First-principles data

CsRbLi2Hg2Te4 (space group Cmm2, orthorhombic) by DFT-HSE06 (remark: doubtful: it includes the strain energy of another functional's geometry) => ΔE_mix vs. Cmme CsLiHgTe2 and Cmme RbLiHgTe2 1.247 meV/atom